First-principles data

Formula  Space group  Method  Bulk modulus [GPa]
orthorhombic Zr$_{3}$PdPt$_{2}$Zn$_{2}$Al  Amm2, no. 38  DFT-r2SCAN  155
orthorhombic Y$_{6}$SbP$_{4}$  Cmcm, no. 63  DFT-r2SCAN  78
monoclinic TaWAl$_{2}$  Pm, no. 6  DFT-r2SCAN  184
tetragonal CaCr$_{2}$P$_{2}$  I4/mmm, no. 139  DFT-r2SCAN  65
monoclinic Ni$_{8}$Ir$_{2}$Zn  C2/m, no. 12  DFT-r2SCAN  226
TiFe2Pt8  C2/m  DFT-r2SCAN  236
tetragonal Nb$_{5}$Mn$_{3}$  P4/mmm, no. 123  DFT-r2SCAN  215
triclinic BaSrBiSbO$_{6}$  P$\bar{1}$, no. 2  DFT-r2SCAN  133